Simulation summary

Q: What does HSE give for YbZn in Pm-3m (on the lattice of YbPt)?
A: The density of states N(E) averaged over approximately EF ± 0.2 eV is 0.467 states/eV per atom and the Fermi velocity averaged over the Fermi surface is 7.024 10⁵ m/s.

Q: What does PET-OMat-S (machine-learned potential) give for ordered PbMg0.5Zn1.5S3 in Pm?
A: The formation enthalpy is -0.76 eV atom⁻¹.